DFT results

Q: What does r²SCAN+rVV10 with PBEsol's Born charges and ε∞ give for RP-structured Sr2HfO4 ((001) film at -2% biaxial strain, space group Pbca, the ideal Ruddlesden-Popper cell's axes a ≤ b, single domain at 0 K and fixed strain) (remark: not checked against measurements)?
A: The minimum eigenvalue of the total (electronic + ionic) dielectric tensor is 13.8, the middle eigenvalue of the static dielectric tensor is 22.9 and the static relative permittivity εr (maximum principal value) is 34.4.